[RPBE//r2SCAN+rVV10] bare ruthenium(0001), H2 adsorbed on a full inhibitor layer of butanal (bound by butanal → C4H7O* + ½ H2; 3.8 per nm²), 1.57 nm² surface unit cell (remark: r2SCAN+rVV10 missed its lab check on layers' densities and losses; includes a rearrangement of the surface; the adsorbed molecule has a nearly broken bond): non-dissociative adsorption energy (negative if bound) = 0.25 eV
[r2SCAN] alpha-quartz silica [P3221], (C_{Si} + O_{i}) complex, charge +1, C1 symmetry, atom: the defect's C, with 3 O as neighbours: Einstein frequency along the stiffest axis (all other atoms fixed) = 1308 cm⁻¹, Einstein-oscillator wavenumber ν̃_E for one atom vibrating along its second-stiffest axis in an otherwise rigid lattice = 1274 cm⁻¹, Einstein-oscillator wavenumber ν̃_E for one atom vibrating along its axis of smallest force constant in an otherwise rigid lattice = 663 cm⁻¹
[r2SCAN] reduced-density amorphous InGaZnO4 (ρ = 5.24 g cm⁻³), O atom (bonded to 2 In and 2 Zn; to 2 In and 1 Zn without the defect; 2.85 Å from the defect) at an O vacancy holding one H (charge -1; as H on metal; the missing O was bonded to 2 In and 2 Zn; nearest metals In at 1.5 Å, In at 2.1 Å, Zn at 2.5 Å, Zn at 2.6 Å and Ga at 3.9 Å) (remark: not checked against measurements; a learned potential made the glass; metals trap two of the electrons, and in HSE06 such forms are almost never as stable as charge +1; without the cell's charged background, about 0.2 eV higher per unit of positive charge; with the core hole its sign may differ): initial-state O 1s core-level shift (CLS) from the mean O binding energy in the defect-free film = -0.15 eV, initial-state O 1s core-level shift (CLS) from the same atom's binding energy in the pristine structure = 0.61 eV
[vdW-DF2] AlCl3 adsorbed on bare Cu(100), coverage 0.99 per nm², intact (remark: the same calculation in r2SCAN+rVV10 missed its lab check; counts from the monomer, though the vapour can be largely dimers): adsorption energy (negative if bound) = -0.84 eV
[harmonic transition-state theory on RPBE//rev-vdW-DF2] SiCl_ads → Cl_ads + Si_ads on the (321) surface of molybdenum (remark: the saddle is mainly another motion than the bond's breaking): lg(k_fwd/s⁻¹) at 200 °C = 11.8, lg(k_fwd/s⁻¹) at 300 °C = 11.8, lg(k_fwd/s⁻¹) at 400 °C = 11.9, log₁₀(k_−1/s⁻¹), reverse step, per site with θ = 1 for each reacting adsorbate, T = 300 °C = 1.3
[r2SCAN+rVV10] substrate-free HfO2 film 3 cation layers thick, cut parallel to the (110) plane of the monoclinic P21/c crystal, clean slab (remark: not checked against measurements; it may have no barrier to the lower form; only metastable): ECN of cation layer 1 from the higher-vacuum-level face = 5.2, ECN of cation layer 2 from the higher-vacuum-level face = 6.3, ECN of cation layer 3 from the higher-vacuum-level face = 4.5
[optB88-vdW//rev-vdW-DF2] the reaction SiH3Cl* → SiH2Cl* + H* on Si-terminated tetragonal MoSi2(112) (remark: not checked against measurements): ΔEr (each adsorbed species calculated separately) = -1.08 eV
[r2SCAN+rVV10] a single Ge adatom on bare Si(100), with buckled dimers (p(2×2)): dTS(ad–Si), shortest, lowest-barrier hop = 2.42 Å, height h at the TS of the most favorable hop, above the top atom of the clean surface = 0.97 Å, size of the adatom's Hirshfeld spin moment at the activated state of the easiest hop = 0.00 μB